When Na8As2Se (C2/m) is calculated with r²SCAN+rVV10, the formation energy is -0.71 eV atom⁻¹.

When CaIn3 (Pm-3m) is calculated with r²SCAN, the formation energy is -0.41 eV atom⁻¹.

When Cr2C (Pbcn) (no spin) is calculated with r²SCAN, the formation energy is 0.07 eV atom⁻¹.

We ran r²SCAN+rVV10 on monoclinic NaNbS<sub>6</sub> (#9) and found that its formation energy is -0.78 eV atom⁻¹.

When Cr2SiO4 (Fddd) is calculated with r²SCANh, the formation energy is -2.45 eV atom⁻¹.

When rhombohedral SSb<sub>2</sub>Te<sub>2</sub> (#166) is calculated with r²SCAN+rVV10, the formation energy is -0.19 eV atom⁻¹.

We ran r²SCAN+U on Li2MnSi2O6 (Fdd2) and found that its formation energy is -2.75 eV atom⁻¹.

When rhombohedral Co<sub>3</sub>Ga<sub>2</sub>V<sub>3</sub> (#160) is calculated with r²SCAN, the formation energy is -0.24 eV atom⁻¹.